{"compound": "amorphous mixed oxide of indium, gallium and zinc in the atomic proportions 2:1:3", "system": "O atom (bonded to 2 In and 2 Zn; 2.80 Å from the defect) at interstitial H (charge -1; as H on metal; nearest metals Zn at 1.7 Å, In at 2.0 Å, Zn at 3.0 Å, In at 3.0 Å and Zn at 3.5 Å)", "method": "LAK on r2SCAN geometries", "remark": "such values missed their lab check; a learned potential made the glass; usually not the lowest form at this charge", "quadrupole coupling C_Q of ¹⁷O [MHz]": 2.96}
{"compound": "amorphous mixed oxide of indium, gallium and zinc in the atomic proportions 3:1:1", "system": "O atom (bonded to 2 In and 1 Ga at 1.87 to 2.41 Å), defect-free, quenched sample 3", "method": "r²SCAN", "remark": "such values missed their lab check; a learned potential made the glass", "quadrupole coupling C_Q of ¹⁷O [MHz]": 4.02, "field-gradient asymmetry η": 0.76}